DFT results

We ran HSE06 on Rb2CdF6 (space group Fm-3m) and found that its volume is 18.8 Å³/atom.
We ran MS0 on Al4N3P (space group P-43m) (+2.25% biaxial strain in the (001) plane) and found that its volume is 12.9 Å³/atom.
When Cd2Mg4S5O (space group Cm) is calculated with r2SCAN, the energy of formation is -1.48 eV/atom.
When K2MgZnAs2 (space group P-4m2) is calculated with r2SCAN, the mean electron mass is 0.15 m_e.
We ran PET-OMat-S (machine-learned potential) on Cd2Zn3Se3Te2 (space group R3m) (+1% biaxial strain in the (11-20) plane) and found that its volume is 28.8 Å³/atom.
We ran HISS on ZnMoO4 (space group C2/c) and found that its computed band gap is 5.06 eV. When ZnMoO4 (wolframite, P2/c) is measured, the band gap is 3.22 eV.
When LaNbO4 (space group I41/a) (+1.6% (001) biaxial strain, out-of-plane dimension fixed) is calculated with TM, the energy relative to the unstrained cell is 5.935 meV/atom and the mean in-plane stress, positive in tension is 4.586 GPa.
When RuO4 (space group I-42m) (under 1.5 GPa pressure) is calculated with vdW-DF3-opt2, the computed smallest direct gap is 2.281 eV.